DFT results

crystal & system & method & remark & result \\
\hline
bare wurtzite ZnO(10-10) & ligand transfer O* + TiF4 → O-TiF3* + F*, which hands F to a top Zn atom (originally bonded to 3 O), 1.34 nm² cell & RPBE//r2SCAN+rVV10 & not checked against measurements; a higher saddle may lie on the way; the ligand ends on another atom; the saddle may be that of another motion & barrier height measured from the adsorbed state 0.66 eV; E$_{TS}$ relative to the separated reactants -0.08 eV; E$_{b}$,rev 0.88 eV \\
F-covered monoclinic HfO$_{2}$($\bar{1}$11), 18.3 F atoms/nm² & ligand transfer F* + BCl3 → Cl* + BFCl2, which hands Cl to a top Hf atom (originally bonded to 5 F and 3 O), 1.31 nm² surface cell & ωB97M-V//r2SCAN+rVV10 & r2SCAN+rVV10 missed its lab check on barriers; a lower path may exist; a surface atom is also pulled from its site; the starting site has a lower form; the surface is metastable, as it has a lower form & barrier height measured from the adsorbed state 1.00 eV; E$_{TS}$ relative to the separated reactants 0.51 eV; backward barrier from the adsorbed product state 0.66 eV \\
bilayer-stepped 4H-SiC(000$\bar{1}$), otherwise H-saturated & reaction BH3(g) → BH2* + H* (dissociative adsorption; BH2 goes to the C atom and H to the Si atom) at an atom of a step's edge and a top atom bonded to it (bare Si and bare C), 2.62 nm² surface cell & r2SCAN+rVV10 & this method missed its lab check on barriers & ΔE‡ (from the adsorbed state) 0.07 eV; TS energy vs. separated reactants -2.02 eV; energy barrier of the reverse step 1.33 eV \\
H-covered 4H-SiC(0001) with bilayer steps & reaction Cl(g) + H* → HCl(g) (abstraction by a radical) at a surface C atom at a step's edge, 2.62 nm² cell & HSE06-D3(BJ)//r2SCAN+rVV10 with a ωB97M-V cluster correction & r2SCAN+rVV10 missed its lab check on barriers; a barrierless path may exist; a higher saddle may lie on the way; other bonds change too & E$_{act}$, measured from the start of the reaction coordinate 0.86 eV; TS energy vs. separated reactants -0.01 eV; reverse reaction barrier measured from an intermediate 0.46 eV; overall kinetic barrier for reaction and desorption (largest cumulative climb between any state and a later one) 0.88 eV \\
Si(111), with one H on each top Si atom & etch step (*Si)2SiF2 + H2O(g) → (*Si)SiF2(OH) + *SiH (H2O breaking the Si-Si back bond; once the site has reacted with 1 HF), 1.15 nm² cell & r2SCAN+rVV10 & this method missed its lab check on barriers & barrier height measured from the adsorbed state 1.14 eV; E$_{TS}$ relative to the separated reactants 0.91 eV; E$_{b}$,rev 1.70 eV; max_(i<j) (E$_{j}$ − E$_{i}$) along the reaction path 1.14 eV \\
p(2×2) asymmetric-dimer reconstruction of bare Ge(100) & etch step CH3F(g) → CH3 (on 1 Ge) + F (on 1 Ge) (CH3F breaking its C-F bond), 1.28 nm² surface cell & RPBE//r2SCAN+rVV10 & not checked against measurements & barrier height measured from the adsorbed state 0.62 eV; E$_{TS}$ relative to the separated reactants 0.74 eV; E$_{b}$,rev 2.35 eV; max_(i<j) (E$_{j}$ − E$_{i}$) along the reaction path 0.74 eV \\
uncovered Cu(110) surface & etch step HCl(g) → Cl (on 2 Cu) + H (on 3 Cu) (HCl breaking its H-Cl bond), 1.08 nm² surface cell & r2SCAN+rVV10 & not checked against measurements; no saddle was found & transition-state energy relative to the initial state of the path 0.00 eV \\
bare Ru(0001) facet & reaction Ti(NMe2)3* → Ti(NMe2)2* + NMe2* (further dissociation; following Ti(NMe2)4 → Ti(NMe2)3* + NMe2*; the grafted Ti is bonded to three Ru of the surface), 1.01 nm² surface cell & r2SCAN+rVV10 & not checked against measurements & barrier height 0.67 eV; energy barrier of the reverse step 0.09 eV \\
uncovered W(110) surface & etch step HF(g) → F (on 1 W) + H (on 2 W) (HF breaking its H-F bond), 1.13 nm² surface cell & rev-vdW-DF2//r2SCAN+rVV10 & not checked against measurements & barrier height measured from the adsorbed state 0.08 eV; E$_{TS}$ relative to the separated reactants -0.22 eV; E$_{b}$,rev 1.59 eV \\
a-Al$_{2}$O$_{3}$ (7.2 OH/nm²) & reaction O-H* + APTES → O-Si(OEt)2(C3H8N)* + EtOH (APTES = (3-aminopropyl)triethoxysilane), 1.11 nm² supercell & optB88-vdW//r2SCAN+rVV10 & r2SCAN+rVV10 missed its lab check on barriers; crowded by its periodic images; one patch of a glass that a learned potential made; the slab has a lower form & barrier height measured from the adsorbed state 1.31 eV; apparent activation energy relative to the separated reactants -1.18 eV \\
(10$\bar{1}$0)-oriented GaN with one Ga–NH$_{2}$ bond per surface Ga and one N–H bond per surface N & etch step *NH + HCl(g) → Cl (on 1 Ga) + *NH-H (HCl splitting its H-Cl bond), 0.99 nm² surface cell & rev-vdW-DF2//r2SCAN+rVV10 & not checked against measurements; a barrierless path may exist; a higher saddle may lie on the way; the saddle covers only a later part of the step & activation energy barrier with the start of the path taken as zero 0.38 eV; E$_{TS}$ (relative to separated reactants) 1.12 eV; effective activation energy E$_{a}$,eff (greatest rise from any state to any later state) 1.12 eV \\
α-cristobalite SiO$_{2}$ cut along the (101) plane and hydroxylated to 4.9 Q³ Si–OH groups per nm² & etch step (*O)3SiF + HCl(g) + H2O(g) → (*O)2SiClF + *OH + H2O(g) (HCl breaking the Si-O back bond, with H2O as the proton's relay), 1.63 nm² surface cell & rev-vdW-DF2//r2SCAN+rVV10 & r2SCAN+rVV10 missed its lab check on barriers; a lower adsorbed state, with the proton already passed, may exist & barrier height ΔE‡ above the adsorbed pre-reaction complex 1.59 eV \\